First-principles data

Q: What does vdW-DF-cx give for the (1 0 0) tetragonal ZrTaC2 surface [#129] (film 6.4 angstroms in thickness) (remark: doubtful: it includes the strain energy of another functional's geometry)?
A: The γ_surf is 3.7 J/m².

Task: estimate the GGA-PBEsol result for the (10-10) hexagonal iron surface [#191] (film 4.5 angstroms in thickness).
Answer: γ_surf 2.8 J/m²
As measured, Fe (bcc, Im-3m) has a mean surface energy of 2.1 J/m².

Q: What does HSE06 hybrid DFT give for the (1 0 0) tetragonal RbKMgH4 surface [#107] (film 8.1 angstroms in thickness)?
A: The γ_surf is 0.3 J/m².

Q: What does MACE-MPA-0 (machine-learned potential) give for the (0 0 1) orthorhombic Mg3Pd3Ga2 surface [#63] (film 6.5 angstroms in thickness)?
A: The γ_surf is 0.9 J/m².

Task: estimate the r2SCAN meta-GGA result for the (0 0 1) tetragonal BaAg4As2 surface [#136] (film 6.4 angstroms in thickness).
Answer: γ_surf 0.7 J/m²

Q: What does GGA-PBEsol give for the (1 0 0) beta-lead dioxide surface (film 10.0 angstroms in thickness)?
A: The γ_surf is 0.8 J/m².

Q: What does r2SCAN meta-GGA give for the (1 1 0) tetragonal RhPt2Al3 surface [#123] (film 8.2 angstroms in thickness)?
A: The γ_surf is 1.5 J/m².

Task: estimate the HISS result for the (0 1 0) orthorhombic Sc3RhCo2Ge3 surface [#38] (film 5.5 angstroms in thickness) (remark: doubtful: it includes the strain energy of another functional's geometry).
Answer: γ_surf 1.3 J/m²

Q: What does N12 give for the (11-20) rhombohedral KLiTlSb surface [#160] (film 7.1 angstroms in thickness) (remark: doubtful: it includes the strain energy of another functional's geometry)?
A: The γ_surf is 0.3 J/m².

Q: What does DFT-LDA give for the (100) surface of V4NiGa [Cmmm] (3.9 Å film) (remark: doubtful: it includes the strain energy of another functional's geometry)?
A: The γ_surf is 2.6 J/m².

Q: What does DFT-LDA give for the (1 1 0) cubic ScNbRuRh surface [#216] (film 13.4 angstroms in thickness) (remark: doubtful: it includes the strain energy of another functional's geometry)?
A: The γ_surf is 2.2 J/m².

Q: What does r2SCAN+SOC give for the (110) surface of Mg4AgIn5 [P4/mmm] (9.1 Å film) (remark: doubtful: it includes the strain energy of another functional's geometry)?
A: The γ_surf is 0.6 J/m².